Within LAK on r2SCAN geometries, a Zn atom (bonded to 4 O; 1.74 Å from the defect) at an O vacancy (charge 0; the missing O was bonded to 2 In and 1 Zn; nearest metals Zn at 1.7 Å, In at 1.8 Å, In at 2.2 Å, Zn at 2.7 Å and Zn at 3.1 Å) in InGaZnO4 with an amorphous structure (remark: such values missed their lab check; a learned potential made the glass) is found to have a C_Q(⁶⁷Zn) of -10.6 MHz.